DFT results

rev-vdW-DF2 run on decomposition of surface-bound HCOOH to surface-bound COOH and hydrogen adatom on Mo(110) (remark: this method missed its lab check) finished: Ea from the adsorbed reactant = 0.42 eV, transition-state energy relative to the gas-phase reactant = -1.27 eV
rev-vdW-DF2 run on decomposition of adsorbed CHCC to adsorbed CH and adsorbed C2 on the Ru(0001) surface (remark: this method missed its lab check) finished: Ea from the adsorbed reactant = 1.00 eV
rev-vdW-DF2 run on decomposition of surface-bound HCOOH to surface-bound HCOO and hydrogen adatom on Rh(111) (remark: this method missed its lab check) finished: Ea from the adsorbed reactant = 0.40 eV, transition-state energy relative to the gas-phase reactant = -0.34 eV